HSE06 predicts that Cl_C–As_Si in 4H-SiC in P63mc (4H polytype, charge +1, spin 1/2, on the hexagonal site of C and the hexagonal site of Si, about Cs symmetry, nucleus: Cl with 3 Si at 2.20 to 2.45 Å, part of the defect, 2.45 Å from the atom with the most spin) has a quadrupole coupling eQVzz/h of ³⁵Cl of 23.2 MHz, a field-gradient asymmetry η of 0.68, a net spin on the atom (in its Voronoi cell) of 0.022 electrons, a net s spin on the atom (in its PAW sphere) of 0.007 electrons, a net p spin on the atom (in its PAW sphere) of 0.005 electrons and a net d spin on the atom (in its PAW sphere) of 0.003 electrons.
PBEsol on HSE06 geometries gives a Cl_O center in C-type Y2O3 (charge 0, spin 1/2, about C1 symmetry, nucleus: Cl with 4 Y at 2.53 to 2.75 Å and 1 O at 2.89 Å, part of the defect, 2.64 Å from the atom with the most spin) a quadrupole coupling eQVzz/h of ³⁵Cl of -5.51 MHz and a net spin on the atom (in its Voronoi cell) of 0.010 electrons.